DFT results

With G0W0@r2SCAN (with r2SCAN's spin-orbit coupling added), we obtain for HgZn2BeTe4 (I-42m) a calculated minimum direct band gap (G0W0+SOC) of 1.99 eV and a smallest vertical gap minus band gap by single-shot GW including spin-orbit effects of 0.00 eV.
With r2SCAN, we obtain for Ga₁₂Al₁₁ReN₂₄ (gallium aluminum rhenium nitride) (R3, #146) a shear modulus of 112 GPa and a Young's modulus E of 284 GPa.
Calculations on CaMgS₂ (calcium magnesium sulfide) (Pmma, #51) with HSE06 yield a calculated E_gap of 3.8 eV.
Calculations on Ca₄SH₈O₇ (P3m1, #156) with r2SCAN+rVV10 yield a ΔEf of -1.9 eV atom⁻¹.